orthorhombic YGaSe₃ [Cmc2₁, #36] by a calculation of effective masses (r2SCAN on HSE06+D3's structure, without spin-orbit coupling) -> direction-averaged hole mass 0.74 m_0, electron DOS mass 0.53 m_0, smallest principal value of the conduction-band effective mass tensor 0.21 m_0, effective electron mass mn* in the direction of largest mass 1.67 m_0, energy of the next band above the CBM at the same k-point, relative to the CBM 0.14 eV, density of states effective mass of holes mdh 0.86 m_0
rhombohedral AlGeTe [R3̄m, #166] by r2SCAN, averaged at 300 K -> direction-averaged hole mass 0.31 m_0
monoclinic lead sulphide [C2/m, #12] by r2SCAN, averaged at 300 K -> direction-averaged hole mass 0.32 m_0; vs measured: PbS (Fm-3m): hole mass = 0.1 m_e (approximate)
rhombohedral AlGeTe₃ [R3̄, #148] by r2SCAN+D4, averaged at 300 K -> direction-averaged hole mass 0.46 m_0
Tl2IBr [P4/mmm] by r2SCAN+rVV10, averaged at 300 K -> direction-averaged hole mass 0.53 m_0
hexagonal NaSnN [P6₃mc, #186] by r2SCAN+rVV10, averaged at 300 K -> direction-averaged hole mass 1.12 m_0
monoclinic iodine chloride [P2₁/c, #14] by r2SCAN+rVV10, averaged at 300 K -> direction-averaged hole mass 3.14 m_0
TlLaCd3Se5 [P3m1] by r2SCAN+rVV10, averaged at 300 K -> direction-averaged hole mass 0.97 m_0